DFT results

The vacancy–N complex (V_O–N_O) in ZnO (zinc oxide) (charge 0, spin 1/2, about Cs symmetry, nucleus: Zn with 3 O at 1.93 to 1.98 Å, 3.37 Å from the atom with the most spin) was studied in HSE (remark: this charge is never the stable one; the isotropic part lacks core polarization), where its ⁶⁷Zn Fermi contact parameter a equals 60.4 MHz and its b(⁶⁷Zn) (hyperfine convention A∥ = a + 2b) equals 4.72 MHz.